Computed values

HSE06 on r2SCAN geometries run on gallium zinc oxide (amorphous, 1 Ga per 2 Zn), O atom (bonded to 3 Ga; 2.84 Å from the defect) at interstitial H (charge +1; as a hydroxyl; nearest metals Zn at 2.3 Å, Ga at 2.4 Å, Ga at 2.8 Å, Zn at 3.0 Å and Zn at 3.1 Å) (remark: such values missed their lab check; a learned potential made the glass; includes a lasting rearrangement of the glass) finished: C_Q(¹⁷O) = 4.82 MHz
transition-state theory on ωB97M-V//r2SCAN+rVV10 run on amorphous HfO2 with 6.7 OH per nm², reaction O-H* + Ru(tmm)(CO)3 → O-Ru(CO)3(tmm·H)* (Ru(tmm)(CO)3 = tricarbonyl(trimethylenemethane)ruthenium) at a full inhibitor layer of trimethoxy(propyl)silane (bound by Si(nPr)(OMe)3 + H* → SiC5H13O2* + CH4O; 2.5 per nm²), less one molecule per cell,, 1.19 nm² cell, gas at 10 Pa (remark: not checked against measurements; one patch of a glass that a learned potential made; other bonds change too; with estimated vibrations) finished: base-10 logarithm of the per-site net rate in s⁻¹ at 150 °C, assuming no competing reactions = -13.6, base-10 logarithm of the per-site net rate in s⁻¹ at 250 °C, assuming no competing reactions = -11.3, base-10 logarithm of the per-site net rate in s⁻¹ at 350 °C, assuming no competing reactions = -9.8